First-principles data

formula & system & theory & remark & infrared intensity (per cell, field normal to the surface) [km/mol] \\
\hline
α-cristobalite SiO2(101) with 4.9 single silanols per nm² & band of the bend of OH bonded to Si (one mode per cell) at the reacting site before the step Hf-O-H* + SiH(NMe2)3 → Hf-O-SiH(NMe2)2* + HNMe2 (earlier: HfCl4 binds at O-H and loses Cl as HCl, then H2O replaces the grafted group's Cl with OH, releasing HCl (three times)), 1.6 nm² cell & rev-vdW-DF2 & not checked against measurements & 25 \\